Simulation summary

rVV10 gives Sn<sub>2</sub>Hf<sub>2</sub>S<sub>7</sub>Se (P3m1, trigonal) an elastic stiffness c13 of 13.12 GPa, an elastic stiffness c33 of 37.37 GPa, an elastic stiffness c44 of 9.27 GPa and a Poisson's ratio (Voigt–Reuss–Hill average) of 0.251.

PBEsol gives Mg3Cd3Se4Te2 (P3m1) an elastic stiffness c13 of 31.26 GPa, an elastic stiffness c33 of 72.08 GPa, an elastic stiffness c44 of 11.91 GPa, a Poisson's ratio (Voigt–Reuss–Hill average) of 0.358, a longitudinal wave velocity of the polycrystalline aggregate of 3.717 km/s and a transverse elastic wave velocity in the polycrystal of 1.747 km/s.

vdW-DF2 predicts that potassium gold hydride (KAuH<sub>3</sub>) (I4/mmm, tetragonal) has an elastic stiffness c13 of 9.02 GPa, an elastic stiffness c33 of 44.98 GPa, an elastic stiffness c44 of 8.08 GPa, a Poisson's ratio (Voigt–Reuss–Hill average) of 0.272, a longitudinal wave velocity of the polycrystalline aggregate of 2.611 km/s and a transverse elastic wave velocity in the polycrystal of 1.461 km/s.

r2SCAN gives intermetallic Ag<sub>8</sub>Co (I4/mmm, tetragonal) (remark: not the ground state) an elastic stiffness c13 of 95.79 GPa, an elastic stiffness c33 of 128.1 GPa, an elastic stiffness c44 of 48.02 GPa, a highest spin moment of any atom of 2.034 μB, a Poisson's ratio (Voigt–Reuss–Hill average) of 0.361 and a longitudinal wave velocity of the polycrystalline aggregate of 3.852 km/s.

PBEsol predicts that molybdenum ruthenium silicide (MoRuSi) (P-6m2, hexagonal) (at the lattice parameters of MoRuGe) has an elastic stiffness c13 of 78.94 GPa, an elastic stiffness c33 of 454.8 GPa, an elastic stiffness c44 of 69.07 GPa, a Poisson's ratio (Voigt–Reuss–Hill average) of 0.329, a longitudinal wave velocity of the polycrystalline aggregate of 6.238 km/s and a transverse elastic wave velocity in the polycrystal of 3.152 km/s.

PBEsol gives CsRbPdSi2 (P3m1) an elastic stiffness c13 of 2.64 GPa, an elastic stiffness c33 of 159.7 GPa, an elastic stiffness c44 of 1.49 GPa and a Poisson's ratio (Voigt–Reuss–Hill average) of 0.318.

r2SCAN+D3(BJ) predicts that Sb<sub>2</sub>S<sub>2</sub>Se (R3m, rhombohedral) has an elastic stiffness c13 of 19.02 GPa, an elastic stiffness c33 of 39.10 GPa, an elastic stiffness c44 of 18.21 GPa and a Poisson's ratio (Voigt–Reuss–Hill average) of 0.244.

r2SCAN predicts that NbFe2Ni5 (I4/mmm) has an elastic stiffness c13 of 165.1 GPa, an elastic stiffness c33 of 285.5 GPa, an elastic stiffness c44 of 116.2 GPa, a highest spin moment of any atom of 2.733 μB, a Poisson's ratio (Voigt–Reuss–Hill average) of 0.321 and a longitudinal wave velocity of the polycrystalline aggregate of 5.925 km/s.

r2SCAN gives indium tin oxide (InSnO<sub>3</sub>) (P-31m, trigonal) an elastic stiffness c13 of 58.77 GPa, an elastic stiffness c33 of 120.4 GPa, an elastic stiffness c44 of 17.63 GPa, a Poisson's ratio (Voigt–Reuss–Hill average) of 0.348, a longitudinal wave velocity of the polycrystalline aggregate of 4.959 km/s and a transverse elastic wave velocity in the polycrystal of 2.396 km/s.

HSE06 gives intermetallic Ta<sub>2</sub>V (I4/mmm, tetragonal) an elastic stiffness c13 of 164.8 GPa, an elastic stiffness c33 of 279.5 GPa, an elastic stiffness c44 of 47.67 GPa, a Poisson's ratio (Voigt–Reuss–Hill average) of 0.390, a longitudinal wave velocity of the polycrystalline aggregate of 4.380 km/s and a transverse elastic wave velocity in the polycrystal of 1.862 km/s.

PBEsol gives intermetallic VIr<sub>4</sub>Fe<sub>3</sub> (I4/mmm, tetragonal) (remark: not the ground state; doubtful: it relaxed to a cell whose proportions differ from the given one's by over 8%) an elastic stiffness c13 of 194.8 GPa, an elastic stiffness c33 of 427.7 GPa, an elastic stiffness c44 of 208.4 GPa, a highest spin moment of any atom of 2.142 μB, a Poisson's ratio (Voigt–Reuss–Hill average) of 0.236 and a longitudinal wave velocity of the polycrystalline aggregate of 5.479 km/s.

r2SCAN predicts that iron aluminum silicide (Fe<sub>6</sub>AlSi) (P4/mmm, tetragonal) has an elastic stiffness c13 of 145.7 GPa, an elastic stiffness c33 of 205.1 GPa, an elastic stiffness c44 of 128.5 GPa, a highest spin moment of any atom of 2.621 μB and a Poisson's ratio (Voigt–Reuss–Hill average) of 0.313.

PBEsol gives cadmium aluminum indium sulfide (Cd<sub>2</sub>AlIn<sub>3</sub>S<sub>8</sub>) (R-3m, rhombohedral) an elastic stiffness c13 of 47.49 GPa, an elastic stiffness c33 of 126.7 GPa, an elastic stiffness c44 of 21.87 GPa, a Poisson's ratio (Voigt–Reuss–Hill average) of 0.346, a longitudinal wave velocity of the polycrystalline aggregate of 4.869 km/s and a transverse elastic wave velocity in the polycrystal of 2.361 km/s.

HSE06 predicts that Al<sub>4</sub>InSb<sub>2</sub>As<sub>3</sub> (I-4m2, tetragonal) has an elastic stiffness c13 of 46.50 GPa, an elastic stiffness c33 of 96.54 GPa, an elastic stiffness c44 of 45.98 GPa, a Poisson's ratio (Voigt–Reuss–Hill average) of 0.260, a calculated Vickers hardness (empirical relation) of 5.467 GPa and a longitudinal wave velocity of the polycrystalline aggregate of 5.073 km/s.

r2SCAN predicts that intermetallic W<sub>2</sub>RuCo (P4/mmm, tetragonal) has an elastic stiffness c13 of 224.8 GPa, an elastic stiffness c33 of 479.5 GPa, an elastic stiffness c44 of 167.5 GPa and a Poisson's ratio (Voigt–Reuss–Hill average) of 0.315.

PBEsol predicts that scandium chromium iron carbide (ScCrFe<sub>2</sub>C) (P4/mmm, tetragonal) has an elastic stiffness c13 of 116.0 GPa, an elastic stiffness c33 of 426.9 GPa, an elastic stiffness c44 of 69.75 GPa, a Poisson's ratio (Voigt–Reuss–Hill average) of 0.306, a longitudinal wave velocity of the polycrystalline aggregate of 7.334 km/s and a transverse elastic wave velocity in the polycrystal of 3.879 km/s.

rev-vdW-DF2 predicts that InGeS<sub>3</sub> (P-31m, trigonal) has an elastic stiffness c13 of 9.74 GPa, an elastic stiffness c33 of 32.16 GPa, an elastic stiffness c44 of 7.05 GPa and a Poisson's ratio (Voigt–Reuss–Hill average) of 0.269.

PBEsol predicts that potassium zinc tin selenide (K<sub>2</sub>ZnSnSe<sub>4</sub>) (I-42m, tetragonal) has an elastic stiffness c13 of 9.28 GPa, an elastic stiffness c33 of 74.01 GPa, an elastic stiffness c44 of 11.07 GPa, a Poisson's ratio (Voigt–Reuss–Hill average) of 0.253, a longitudinal wave velocity of the polycrystalline aggregate of 3.101 km/s and a transverse elastic wave velocity in the polycrystal of 1.782 km/s.

r2SCAN gives PbRb<sub>2</sub>Br<sub>2</sub>I<sub>2</sub> (I4/mmm, tetragonal) an elastic stiffness c13 of 5.65 GPa, an elastic stiffness c33 of 25.27 GPa, an elastic stiffness c44 of 2.71 GPa, a Poisson's ratio (Voigt–Reuss–Hill average) of 0.324, a longitudinal wave velocity of the polycrystalline aggregate of 2.321 km/s and a transverse elastic wave velocity in the polycrystal of 1.184 km/s.

r2SCAN predicts that CdHg2ZnS4 (P3m1) has an elastic stiffness c13 of 45.99 GPa, an elastic stiffness c33 of 112.0 GPa, an elastic stiffness c44 of 15.01 GPa, a Poisson's ratio (Voigt–Reuss–Hill average) of 0.369, a longitudinal wave velocity of the polycrystalline aggregate of 3.750 km/s and a transverse elastic wave velocity in the polycrystal of 1.708 km/s.

r2SCAN gives intermetallic WRu<sub>2</sub>Ni (P4/mmm, tetragonal) an elastic stiffness c13 of 260.1 GPa, an elastic stiffness c33 of 440.4 GPa, an elastic stiffness c44 of 210.2 GPa, a Poisson's ratio (Voigt–Reuss–Hill average) of 0.282, a longitudinal wave velocity of the polycrystalline aggregate of 6.156 km/s and a transverse elastic wave velocity in the polycrystal of 3.393 km/s.

r2SCAN predicts that scandium indium aluminum nitride (ScIn<sub>3</sub>AlN<sub>5</sub>) (R3m, rhombohedral) has an elastic stiffness c13 of 93.12 GPa, an elastic stiffness c33 of 291.1 GPa, an elastic stiffness c44 of 45.74 GPa, a Poisson's ratio (Voigt–Reuss–Hill average) of 0.332, a longitudinal wave velocity of the polycrystalline aggregate of 6.356 km/s and a transverse elastic wave velocity in the polycrystal of 3.185 km/s.

PBEsol predicts that potassium indium bismuth bromide (K<sub>2</sub>InBiBr<sub>6</sub>) (R3, rhombohedral) has an elastic stiffness c13 of 13.72 GPa, an elastic stiffness c33 of 17.07 GPa, an elastic stiffness c44 of 7.64 GPa, a Poisson's ratio (Voigt–Reuss–Hill average) of 0.368, a longitudinal wave velocity of the polycrystalline aggregate of 2.402 km/s and a transverse elastic wave velocity in the polycrystal of 1.099 km/s.

r2SCAN predicts that intermetallic MnCo<sub>2</sub>PtNi<sub>4</sub> (P4/mmm, tetragonal) has an elastic stiffness c13 of 146.9 GPa, an elastic stiffness c33 of 305.1 GPa, an elastic stiffness c44 of 119.8 GPa, a highest spin moment of any atom of 3.563 μB, a Poisson's ratio (Voigt–Reuss–Hill average) of 0.335 and a longitudinal wave velocity of the polycrystalline aggregate of 5.258 km/s.

PBEsol predicts that InB<sub>4</sub>N<sub>5</sub> (I-4, tetragonal) has an elastic stiffness c13 of 191.4 GPa, an elastic stiffness c33 of 555.2 GPa, an elastic stiffness c44 of 262.2 GPa, a Poisson's ratio (Voigt–Reuss–Hill average) of 0.211, a longitudinal wave velocity of the polycrystalline aggregate of 10.71 km/s and a transverse elastic wave velocity in the polycrystal of 6.484 km/s.

PBEsol gives manganese iron silicide (MnFeSi<sub>2</sub>) (P4/mmm, tetragonal) an elastic stiffness c13 of 175.3 GPa, an elastic stiffness c33 of 413.3 GPa, an elastic stiffness c44 of 125.7 GPa, a Poisson's ratio (Voigt–Reuss–Hill average) of 0.291, a longitudinal wave velocity of the polycrystalline aggregate of 7.922 km/s and a transverse elastic wave velocity in the polycrystal of 4.304 km/s.

r2SCAN predicts that intermetallic TiRuCu (I4mm, tetragonal) has an elastic stiffness c13 of 147.2 GPa, an elastic stiffness c33 of 241.3 GPa, an elastic stiffness c44 of 66.74 GPa, a Poisson's ratio (Voigt–Reuss–Hill average) of 0.338, a longitudinal wave velocity of the polycrystalline aggregate of 5.742 km/s and a transverse elastic wave velocity in the polycrystal of 2.839 km/s.

HSE06 gives intermetallic Ti<sub>2</sub>FeCu (P4/mmm, tetragonal) an elastic stiffness c13 of 138.3 GPa, an elastic stiffness c33 of 223.9 GPa, an elastic stiffness c44 of 88.76 GPa, a Poisson's ratio (Voigt–Reuss–Hill average) of 0.301, a longitudinal wave velocity of the polycrystalline aggregate of 6.468 km/s and a transverse elastic wave velocity in the polycrystal of 3.452 km/s.

LDA predicts that intermetallic NbMnAl (P6<sub>3</sub>/mmc, hexagonal) has an elastic stiffness c13 of 94.50 GPa, an elastic stiffness c33 of 322.8 GPa, an elastic stiffness c44 of 46.82 GPa, a highest spin moment of any atom of 2.050 μB, a magnetocrystalline anisotropy energy (positive for an easy axis) of 0.031 meV per atom and a magneto-crystalline anisotropy energy (MAE) per volume (positive values favour an easy axis) of 0.346 MJ/m³.

rev-vdW-DF2 predicts that Ga3AlSe2S2 (P3m1) has an elastic stiffness c13 of 10.26 GPa, an elastic stiffness c33 of 36.35 GPa, an elastic stiffness c44 of 9.53 GPa and a Poisson's ratio (Voigt–Reuss–Hill average) of 0.244.

PBEsol gives NdSb<sub>2</sub>O<sub>4</sub>Cl (P4/mmm, tetragonal) an elastic stiffness c13 of 41.37 GPa, an elastic stiffness c33 of 101.7 GPa, an elastic stiffness c44 of 23.96 GPa, a highest spin moment of any atom of 2.784 μB, a Poisson's ratio (Voigt–Reuss–Hill average) of 0.290 and a longitudinal wave velocity of the polycrystalline aggregate of 4.660 km/s.

r2SCAN predicts that AgCu (P4/mmm) has an elastic stiffness c13 of 112.7 GPa, an elastic stiffness c33 of 140.8 GPa, an elastic stiffness c44 of 60.09 GPa, a Poisson's ratio (Voigt–Reuss–Hill average) of 0.362, a longitudinal wave velocity of the polycrystalline aggregate of 4.245 km/s and a transverse elastic wave velocity in the polycrystal of 1.974 km/s.